{"compound": "PaGeO4Br", "space_group": "C2/m", "method": "r2SCAN", "mean Bader charge (Pa) [e]": 3.00, "mean Bader charge (Ge) [e]": 2.52, "mean Bader charge (O) [e]": -1.24, "mean Bader charge (Br) [e]": -0.57}